Calculated properties

| formula | symmetry | theory | result |
|---|---|---|---|
| V6Cr5In | Immm | DFT (PBEsol) | Voigt–Reuss–Hill shear modulus 53.01 GPa; VRH-averaged elastic modulus E 146.9 GPa; ν_VRH 0.386; v_L (polycrystal) 6.196 km s⁻¹; polycrystalline transverse sound velocity 2.673 km s⁻¹; Debye temperature Θ_D from the average sound velocity 385.5 K |
| Ta2CrFe | P42/mmc | MACE-MPA-0 (machine-learned potential) | Voigt–Reuss–Hill shear modulus 105.8 GPa; VRH-averaged elastic modulus E 277.6 GPa; highest zone-center phonon frequency of the computed cell 296.2 1/cm; configurational energy (Fm3̄m ordering taken as zero) -9.808 meV atom⁻¹; ν_VRH 0.312; v_L (polycrystal) 5.372 km s⁻¹ |
| Pt₄BaO₈ | R3̄m, rhombohedral | SevenNet-l3i5 (machine-learned potential) | Voigt–Reuss–Hill shear modulus 32.72 GPa; VRH-averaged elastic modulus E 83.64 GPa; elastic stiffness constant C11 170.6 GPa; elastic stiffness constant C12 65.60 GPa; elastic stiffness constant C13 21.96 GPa; elastic stiffness constant C33 72.82 GPa |
| TlCdCsP₂ | C2/m, monoclinic | PET-MAD-S 1.6 (machine-learned potential) | Voigt–Reuss–Hill shear modulus 7.05 GPa; VRH-averaged elastic modulus E 19.06 GPa; ν_VRH 0.353; v_L (polycrystal) 2.417 km s⁻¹; polycrystalline transverse sound velocity 1.153 km s⁻¹; Debye temperature Θ_D from the average sound velocity 121.5 K |
| Au7Pt | I4/mmm | EAM (force field) | Voigt–Reuss–Hill shear modulus 28.47 GPa; VRH-averaged elastic modulus E 80.88 GPa; elastic stiffness constant C11 192.2 GPa; elastic stiffness constant C12 162.2 GPa; elastic stiffness constant C13 157.6 GPa; elastic stiffness constant C33 185.2 GPa |
| Ga₂CuNi₃Hf₂ | P3m1, trigonal | PET-OMat-S (machine-learned potential) | Voigt–Reuss–Hill shear modulus 61.39 GPa; VRH-averaged elastic modulus E 161.7 GPa; elastic stiffness constant C11 232.9 GPa; elastic stiffness constant C12 112.0 GPa; elastic stiffness constant C13 99.34 GPa; elastic stiffness constant C33 237.1 GPa |
| Ru₅PdGe₃ | Amm2, orthorhombic | MACE-MPA-0 (machine-learned potential) | Voigt–Reuss–Hill shear modulus 52.70 GPa; VRH-averaged elastic modulus E 146.0 GPa; ν_VRH 0.385; v_L (polycrystal) 5.222 km s⁻¹; polycrystalline transverse sound velocity 2.257 km s⁻¹; Debye temperature Θ_D from the average sound velocity 309.2 K |
| CoIrRe₆ | P4/mmm, tetragonal | MACE-MPA-0 (machine-learned potential) | Voigt–Reuss–Hill shear modulus 182.2 GPa; VRH-averaged elastic modulus E 464.7 GPa; elastic stiffness constant C11 607.2 GPa; elastic stiffness constant C12 192.3 GPa; elastic stiffness constant C13 240.9 GPa; elastic stiffness constant C33 536.8 GPa |